{"compound": "amorphous gallium zinc oxide with an atomic Ga:Zn ratio of 1:1", "system": "Ga atom (neighbours O at 1.83, 1.86, 1.86 and 1.87 Å; nearest metal Zn at 2.90 Å; 2.58 Å from the defect) at interstitial H (charge 0; as H on metal; nearest metals Zn at 1.7 Å, Zn at 2.4 Å, Ga at 2.6 Å, Zn at 2.9 Å and Ga at 3.0 Å)", "method": "DFT (r2SCAN)", "remark": "a learned potential made the glass; this method's Ga and In couplings were 30 to 70% too small in two measured radicals; the isotropic part lacks core polarization; this form is never the stable one in HSE06", "isotropic ⁶⁹Ga hyperfine coupling [MHz]": -20.1, "principal ⁶⁹Ga hyperfine value (smallest in size) [MHz]": -19.7, "principal ⁶⁹Ga hyperfine value (middle in size) [MHz]": -20.1, "principal ⁶⁹Ga hyperfine value (largest in size) [MHz]": -20.4}
{"compound": "Li interstitial in a-SrTiO3", "system": "charge +1, mean over cells", "method": "RPA on r2SCAN's orbitals", "remark": "not checked against measurements; a learned potential made the glass; from 1 of 2 cells", "change from r2SCAN in the barrier to migrate 10 Å from its lowest site [eV]": 0.02}
{"compound": "hydroxylated monoclinic HfO2(-111), with 2.3 terminal OH, 2.3 bridging OH and 2.3 H2O per nm²", "system": "surface Hf atom (bonded to 6 O, and to O of the adsorbate; 1.9 Å below the adsorbate-free surface's top heavy atom) beside reacted HCOOH (split into CHO2 (on Hf) and H (on O)), coverage 0.76 per nm²", "method": "HSE06 ΔSCF on r2SCAN+rVV10 geometries", "remark": "its lab check passed, but had no case like this; its calibration, in a metal, may not carry over; other products may be lower; less sure for a transition metal in a compound", "core-level Hf 4f7/2 binding energy (from the vacuum level of the adsorbate-free surface, calibrated to one measured line) [eV]": 21.09}
{"compound": "MoOCl4 adsorbate on a clean TiSi2(001) substrate (C54 phase)", "system": "coverage 0.64 per nm², intact", "method": "optB88-vdW", "remark": "not checked against measurements; partly dissociated, with a bond stretched by over 18%; the thin slab distorts; the surface is metastable, as it has a lower form; at best metastable, as a reacted form is lower in r2SCAN+rVV10", "adsorption energy (negative if bound) [eV]": -6.43}